Q: What does r2SCAN+rVV10 give for Fe3Zn in R-3m?
A: The cell volume per atom is 12 Å³ per atom.

Task: estimate the PBEsol+D3 result for Na4Br2IClF4 in #38 (remark: doubtful: it includes the strain energy of another functional's geometry).
Answer: formation energy -1.9 eV per atom

Task: estimate the PET-OMat-S (machine-learned potential) result for Pd6CuAu2Zn3 intermetallic in #65 (at 5 GPa) (remark: without LO-TO splitting).
Answer: highest Γ-point phonon frequency 225 cm-1

Q: What does EAM (force field) give for MgFePt2 intermetallic in #123 (-0.5% biaxial strain in the (001) plane) (remark: doubtful: it relaxed to a cell whose proportions differ from the given one's by over 8%)?
A: The cell volume per atom is 15 Å³ per atom.